First-principles data

CsTl3Pb4Br12 (Pm, #6) was studied in revPBE (remark: doubtful: it includes the strain energy of another functional's geometry), where its enthalpy of mixing ΔH_mix from the Pnma end members CsPbBr3 and TlPbBr3 equals -3.251 meV per atom.